DFT results

Crystal; Space group; System; Method; Remark; Transition level above valence band (0/-2) [eV]; Pressure coefficient of the transition level's height above the valence band (0/-2) [meV/GPa]; Pressure coefficient of the transition level's depth below the conduction band (0/-2) [meV/GPa]
zinc-blende gallium monophosphide; No. 216; Cd_Ga-O_P pair, most stable geometry for each charge state; DD-r²SCAN; not checked against measurements; 1.86; 13; -31